At the DFT-r2SCAN level, Sb substituting for S (site 5 of 5) in Mg3Zn5S5Te3 [P3m1] (1 in 15) (remark: doubtful: the moment doesn't fit the electron count, so bands are partly filled on this k-mesh) shows a net spin magnetization integrated over the cell of 0.750 μ_B and a max. atomic spin moment ms of 0.186 μ_B.
At the DFT (LDA) level, the neutral oxygen self-interstitial in monoclinic Y2ZnMnO6 [No. 12] (40-atom cell) shows a net spin magnetization integrated over the cell of 14 μ_B and a max. atomic spin moment ms of 2.861 μ_B.
At the DFT-PBEsol level, a tungsten-on-niobium substitution in cubic NbCoGe [No. 216] (1 in 8) (remark: doubtful: the moment doesn't fit the electron count, so bands are partly filled on this k-mesh) shows a net spin magnetization integrated over the cell of 0.528 μ_B and a max. atomic spin moment ms of 0.057 μ_B.
At the DFT-PBEsol level, a neutral missing gold atom in orthorhombic Cs4AuBr3 [No. 65] (32-atom cell) shows a net spin magnetization integrated over the cell of 1 μ_B and a max. atomic spin moment ms of 0.021 μ_B.
At the r2SCAN+rVV10 level, a manganese-on-vanadium substitution in trigonal V2AlF9 [No. 164] (1 in 6) shows a net spin magnetization integrated over the cell of 14 μ_B and a max. atomic spin moment ms of 4.205 μ_B.
At the r2SCAN+rVV10 level, a bismuth-on-tellurium substitution in trigonal ordered K0.5Na0.5CuTe [No. 164] (1 in 8) (remark: doubtful: the moment doesn't fit the electron count, so bands are partly filled on this k-mesh) shows a net spin magnetization integrated over the cell of 0.555 μ_B and a max. atomic spin moment ms of 0.050 μ_B.
According to LMBJ, a chromium-on-hafnium substitution in tetragonal HfO2 (hafnium oxide) [No. 137] (1 in 8) has a net spin magnetization integrated over the cell of 2 μ_B and a max. atomic spin moment ms of 1.604 μ_B.
At the WC level, a lutetium-on-tungsten substitution in alpha-tungsten trioxide [No. 130] (1 in 8) shows a net spin magnetization integrated over the cell of 3 μ_B and a max. atomic spin moment ms of 1.113 μ_B.
At the EV93 level, a neutral missing oxygen atom (next to 5 Li and 1 Np) in tetragonal Li4NpO5 [No. 87] (30-atom cell) shows a net spin magnetization integrated over the cell of 5 μ_B and a max. atomic spin moment ms of 2.379 μ_B.
According to r2SCAN+rVV10, a neutral Al-on-Se antisite (site 3 of 8) in InGa2AlSe4 [P3m1] (48-atom cell) (remark: doubtful: the moment doesn't fit the electron count, so bands are partly filled on this k-mesh) has a net spin magnetization integrated over the cell of 0.750 μ_B and a max. atomic spin moment ms of 0.112 μ_B.
At the DFT-PBEsol level, a neutral missing lithium atom in trigonal NaLiSiH6 [No. 149] (72-atom cell) shows a net spin magnetization integrated over the cell of 1 μ_B and a max. atomic spin moment ms of 0.056 μ_B.
At the PBEsol+D3 level, BGe5N8 [P1] (far pair) (remark: doubtful: the moment doesn't fit the electron count, so bands are partly filled on this k-mesh) shows a net spin magnetization integrated over the cell of 1.5 μ_B and a max. atomic spin moment ms of 0.463 μ_B.
According to DFT-PBEsol, an iridium-on-tantalum substitution in wolframite-type gallium tantalate [No. 13] (1 in 4) has a net spin magnetization integrated over the cell of 2 μ_B and a max. atomic spin moment ms of 0.839 μ_B.
According to DFT-r2SCAN, a molybdenum-on-aluminum substitution (6-fold site) in orthorhombic Ca2Al2O5 (dicalcium aluminate) [No. 46] (1 in 8) has a net spin magnetization integrated over the cell of 3 μ_B.
According to DFT-PBEsol, a titanium-on-zinc substitution in hexagonal ZnTe (zinc telluride) [No. 181] (1 in 12) (remark: doubtful: the moment doesn't fit the electron count, so bands are partly filled on this k-mesh) has a net spin magnetization integrated over the cell of 1.889 μ_B and a max. atomic spin moment ms of 1.397 μ_B.
At the r2SCAN+D3(BJ) level, a neutral missing iodine atom in rhombohedral CaI2 (calcium iodide) [No. 166] (36-atom cell) shows a net spin magnetization integrated over the cell of 1 μ_B and a max. atomic spin moment ms of 0.085 μ_B.
At the DFT (LDA) level, a sulfur-on-nitrogen substitution (site 3 of 3) in alpha-triphosphorus pentanitride [No. 15] (1 in 30) shows a net spin magnetization integrated over the cell of 1 μ_B and a max. atomic spin moment ms of 0.166 μ_B.
At the DFT-PBEsol level, a neutral missing iridium atom in cubic LiTaIrAl [No. 216] (32-atom cell) (remark: doubtful: the moment doesn't fit the electron count, so bands are partly filled on this k-mesh) shows a net spin magnetization integrated over the cell of 0.761 μ_B and a max. atomic spin moment ms of 0.078 μ_B.
At the r2SCAN+D3(BJ) level, a chlorine-on-fluorine substitution in rhombohedral NaLi2MoF6 [No. 148] (1 in 24) shows a net spin magnetization integrated over the cell of 12 μ_B and a max. atomic spin moment ms of 1.976 μ_B.
According to DFT-PBEsol, Cu substituting for Mg in BaMg2FeH8 [P-3m1] (1 in 6) has a net spin magnetization integrated over the cell of 1 μ_B and a max. atomic spin moment ms of 0.193 μ_B.
According to TASK, a neutral missing cesium atom in cubic Cs2LuAgBr6 [No. 225] (30-atom cell) has a net spin magnetization integrated over the cell of 1.02 μ_B and a max. atomic spin moment ms of 0.123 μ_B.
According to r2SCAN+rVV10, a niobium-on-silver substitution in chalcopyrite silver indium sulfide [No. 122] (1 in 8) (remark: doubtful: the moment doesn't fit the electron count, so bands are partly filled on this k-mesh) has a net spin magnetization integrated over the cell of 0.883 μ_B and a max. atomic spin moment ms of 0.755 μ_B.
According to DFT-PBEsol, a chlorine-on-iodine substitution (site 1 of 4) in monoclinic Rb2FeI4 [No. 4] (1 in 16) has a net spin magnetization integrated over the cell of 16 μ_B and a max. atomic spin moment ms of 3.295 μ_B.
At the SOGGA level, Co substituting for Li in CsLiHgSe2 [I-4m2] (1 in 5) shows a net spin magnetization integrated over the cell of 2.073 μ_B and a max. atomic spin moment ms of 1.838 μ_B.
According to DFT-PBEsol, a germanium-on-oxygen substitution in ceria (CeO2) [No. 225] (3.12% Ge) has a net spin magnetization integrated over the cell of 4 μ_B and a max. atomic spin moment ms of 0.281 μ_B.
At the DFT-PBEsol level, Bi substituting for Pb in Mg2PbMnO6 [R3] (1 in 4) shows a net spin magnetization integrated over the cell of 11 μ_B and a max. atomic spin moment ms of 2.489 μ_B.
At the SCAN+rVV10 level, a barium-on-potassium substitution in tetragonal K2CuNiF6 [No. 139] (1 in 6) shows a net spin magnetization integrated over the cell of 8 μ_B and a max. atomic spin moment ms of 1.746 μ_B.
At the DFT-r2SCAN level, the neutral sodium self-interstitial in trigonal Na2RhF6 [No. 162] (27-atom cell) shows a net spin magnetization integrated over the cell of 2 μ_B and a max. atomic spin moment ms of 0.487 μ_B.
According to DFT (LDA), the neutral nitrogen self-interstitial in tetragonal Ga2AlBN4 [No. 111] (32-atom cell) has a net spin magnetization integrated over the cell of 1 μ_B and a max. atomic spin moment ms of 0.508 μ_B.
At the SCAN level, a neutral missing antimony atom (site 5 of 6) in monoclinic InAl5Sb6 [No. 6] (24-atom cell) (remark: doubtful) shows a net spin magnetization integrated over the cell of 0.334 μ_B and a max. atomic spin moment ms of 0.033 μ_B.
At the mTASK level, Fe substituting for Mn in Li2MnSiO4 [Pmn21] (1 in 4) shows a net spin magnetization integrated over the cell of 19.01 μ_B and a max. atomic spin moment ms of 4.619 μ_B.
At the AM05 level, a tellurium-on-indium substitution in wurtzite indium phosphide [No. 186] (1 in 24) shows a net spin magnetization integrated over the cell of 0.992 μ_B and a max. atomic spin moment ms of 0.207 μ_B.